Simulation summary

PBEsol ΔSCF on r2SCAN+rVV10 geometries predicts that a Si atom (bonded to 2 F, and to N of the surface) of intact adsorbed SiF2 on bare TiN(100) (coverage 0.86 per nm²) (remark: not checked against measurements) has an E_B(Si 2p3/2) + Φ(adsorbate-free surface) − E_B(Si 2p3/2 of Si bonded to 2 F in gas-phase SiF2) of -5.90 eV.

r2SCAN ΔSCF on r2SCAN+rVV10 geometries predicts that a Si atom (bonded to 2 F, and to 2 Si of the surface) of intact adsorbed SiF2 on clean (010)-oriented NiSi surface (Pnma convention, b shorter than a and c) (at a coverage of 0.89/nm²) (remark: not checked against measurements; the thin slab distorts; the surface is metastable, as it has a lower form; at best metastable, as a reacted form is lower) has an E_B(Si 2p3/2) + Φ(adsorbate-free surface) − E_B(Si 2p3/2 of Si bonded to 2 F in gas-phase SiF2) of -4.48 eV, a Si 2p3/2 binding-energy shift excluding final-state relaxation, with the pre-adsorption surface work function added (reference: Si bonded to 2 F in gas-phase SiF2) of -0.22 eV and a final-state (FS) term of the Si 2p3/2 CLS (ref. Si bound to 2 F in SiF2 gas, adsorbate-free surface WF added) of -4.26 eV.

PBEsol ΔSCF on r2SCAN+rVV10 geometries gives a Si atom (bonded to 3 H and Si) of intact adsorbed Si2H6 on bare monoclinic HfO2(001) (coverage 0.95 per nm²) (remark: not checked against measurements; the surface is metastable, as it has a lower form; at best metastable, as a reacted form is lower; a bond of the surface opens) a Si 2p3/2 XPS chemical shift referenced to the Si atom bonded to Si and 3 H in the free Si2H6 molecule of -0.47 eV.

r2SCAN ΔSCF on r2SCAN+rVV10 geometries predicts that a Si atom (in C3H9Si; bonded to 3 C, and to O of the surface) of reacted SiMe3Cl (split into C3H9Si (on O) and Cl (on Ga)) on hydroxylated β-Ga2O3(010), with 5.8 terminal OH and 5.8 bridging OH per nm² (coverage 0.73 per nm²) (remark: not checked against measurements; other products may be lower) has a Si 2p3/2 XPS chemical shift vs. Si bonded to 3 C and one Cl in gas-phase TMCS of -0.54 eV, an initial-state part of the Si 2p3/2 shift relative to Si bonded to 3 C and Cl in gaseous SiMe3Cl of 0.23 eV and a final-state component of the Si 2p3/2 XPS shift relative to Si with 3 C and Cl neighbors in gaseous chlorotrimethylsilane of -0.77 eV.

PBEsol ΔSCF on r2SCAN+rVV10 geometries predicts that a Si atom (in C3H9Si; bonded to 3 C, and to Pd of the surface) of reacted SiHMe3 (split into C3H9Si (on Pd) and H (on Pd)) on bare Pd(111) (coverage 0.95 per nm²) (remark: not checked against measurements; other products may be lower) has a core-level Si 2p3/2 binding-energy shift (relative to Si bonded to H and 3 C in gaseous SiHMe3, after adding the adsorbate-free surface's work function) of -1.41 eV.

PBEsol ΔSCF on r2SCAN+rVV10 geometries predicts that a Si atom (in Cl2Si; bonded to 2 Cl, and to 3 Pt of the surface) of reacted Si2Cl6 (split into Cl3Si (on Pt), Cl2Si (on Pt) and Cl (on Pt)) on clean Pt(111) surface (at a coverage of 0.94/nm²) (remark: not checked against measurements; other products may be lower) has a vacuum-referenced Si 2p3/2 binding-energy shift (work function of the adsorbate-free surface added) vs. gas-phase Si2Cl6 (Si bonded to 3 Cl and Si) of -2.47 eV.

RPBE ΔSCF on r2SCAN+rVV10 geometries gives a Si atom (bonded to H, and to 3 W of the surface) of intact adsorbed SiH4 on bare W(110) (coverage 0.88 per nm²) (remark: not checked against measurements; partly dissociated, with a bond stretched by over 18%; at best metastable, as a reacted form is lower) an E_B(Si 2p3/2) + Φ(adsorbate-free surface) − E_B(Si 2p3/2 of Si bonded to 4 H in gas-phase SiH4) of -2.21 eV.

r2SCAN ΔSCF on r2SCAN+rVV10 geometries gives a Si atom (in Cl4Si2; bonded to 2 Cl and Si, and to O of the surface; one of 2 alike) of reacted Si2Cl6 (split into Cl4Si2 (on Cu and O) and 2 × Cl (on Cu)) on clean Cu2O(111) (at a coverage of 0.81/nm²) (remark: not checked against measurements; another termination may be more stable; the surface is metastable, as it has a lower form; other products may be lower; less sure, as electrons probably drifted into a level that the hole pulls down) a Si 2p3/2 XPS chemical shift referenced to the Si atom bonded to Si and 3 Cl in the free Si2Cl6 molecule of -2.10 eV and a relaxation contribution to the Si 2p3/2 chemical shift, referenced to silicon bonded to 3 Cl and one Si in the free Si2Cl6 molecule of -1.61 eV.